Calculated properties

Calculations on Mg on C's site next to O on C's site in C [Fd-3m] (charge 0, C1 but nearly Cs symmetry, atom: the defect's O, with 2 C and 1 Mg as neighbours) with RPBE at r²SCAN's lattice (remark: the ground state's spin is unsure) yield an Einstein wavenumber ν̃_E in the stiffest direction with the remaining atoms held fixed of 891 cm-1. Calculations on a Pd_Pb center in PZT 50/50 (Pb2ZrTiO6) [R3m] (Wyckoff 3a site with 9 O neighbours, mean distance 2.77 Å, chemical potentials set to the elemental phases) with rev-vdW-DF2 with HSE06 band edges (remark: a lower state may be missing; not checked against measurements) yield a defect formation energy E^f for a mid-gap Fermi level of 2.49 eV and a preferred defect charge q with the electron chemical potential at mid-gap of 0.00 e.